* orthorhombic Ta₂NbWRu₂ (Cmmm, No. 65), uniaxial [001] strain of -1.5%: HSE06 lowest q = 0 optical phonon frequency ν_opt (minus sign if imaginary) 102.6 cm⁻¹
* tetragonal WAuNi₂ (I4̄m2, No. 119): PBEsol second-order elastic constant C13 205.2 GPa, second-order elastic constant C33 368.6 GPa, second-order elastic constant C44 112.5 GPa, Poisson's ratio from the Hill-averaged bulk and shear moduli 0.367